With rev-vdW-DF2, we obtain for dissociation of adsorbed Mo(CH3C(CH2)(CH3)N) into Mo* and CH3C(CH2)(CH3)N* on Mo(110) (remark: an earlier saddle may be higher) a TS Mo···C distance (bond cleavage) of 2.94 Å, a magnitude of the imaginary vibrational wavenumber at the saddle point, slab kept rigid of 108 cm^-1, a Q_ads^TS (Bader, net) of -1.25 e and a ZPVE correction to the forward barrier height of -0.01 eV.